DFT results

hexagonal Y₂HfCu₆ (P6/mmm, hexagonal) by DFT (PBEsol) → enthalpy of formation -0.2 eV atom⁻¹
orthorhombic PtO₂F (C222₁, orthorhombic) by r2SCAN meta-GGA (remark: without LO-TO splitting) → top zone-centre optical mode 1004 1/cm
monoclinic Sr₂W₃O₈ (C2/m, monoclinic) by DFT-LDA (remark: doubtful: it includes the strain energy of another functional's geometry) → enthalpy of formation -2.7 eV atom⁻¹
rhombohedral NaLiGeTeO₆ (R3, rhombohedral), on the lattice of NaLiTiTeO6 by HSE06+BSE → lowest direct exciton binding energy 1.153 eV, excitation energy of the lowest-lying bright excitonic state 4.258 eV, spectral reflectance at 589 nm 9.863 %, RI at 589 nm 1.916
cubic PtLi₇ (Fm-3m, cubic), +2% biaxial strain in the (001) plane by DFT-LDA (remark: doubtful: the k-mesh, or the interpolation on it, may be too coarse) → density of states N(E) averaged over approximately EF ± 0.2 eV 0.350 states/eV per atom
monoclinic C₂₀H₈N₂S₄ (P2₁, monoclinic), at 6 GPa by r2SCAN+D3(BJ) → min. optical phonon freq. at Γ (imag. as negative) 23.34 1/cm
tetragonal Ag₂AuAl (P4/mmm, tetragonal) by r2SCAN meta-GGA → volume per atom 17 Å3/atom
tetragonal Pt₂Cu₃ (I4/mmm, tetragonal) by HSEsol → elastic modulus C33 188.2 GPa, elastic modulus C44 112.1 GPa, isotropic Poisson ratio (VRH) 0.378, speed of sound (longitudinal, polycrystalline) 4.208 km s⁻¹, aggregate shear-wave velocity VS 1.866 km s⁻¹, Debye temperature from elastic constants 267.9 K
orthorhombic SrMgS₂ (Pmmn, orthorhombic) by DFT (PBEsol) → volume per atom 23 Å3/atom
hexagonal CoZn₂Ge (P6₃/mmc, hexagonal) by vdW-DF-C09 (remark: doubtful: it includes the strain energy of another functional's geometry) → enthalpy of formation -0.2 eV atom⁻¹
rhombohedral Ti₃MoSe₆ (R-3, rhombohedral) by SevenNet-l3i5 (machine-learned potential) (remark: without LO-TO splitting) → top zone-centre optical mode 263 1/cm
cubic Ag₃AsO₄ (P-43n, cubic) by r2SCAN meta-GGA → cell length a 6.144 Å, crystallographic density Dx 6.622 g/cm³, mean NN distance 1.959 Å; vs expt.: a = 6.12 Å (cubic (H2_1)), density = 6.657 g/cm³ (298 K)